Simulation summary

Formula & Space group & Functional & Remark & E$_{rel}$ (reference: Cm ordering, 56% unlike pairs) [meV atom⁻¹] \\
\hline
MgZnO$_{2}$ & Cm, monoclinic & HSE06 hybrid DFT & doubtful: it includes the strain energy of another functional's geometry & 0.682 \\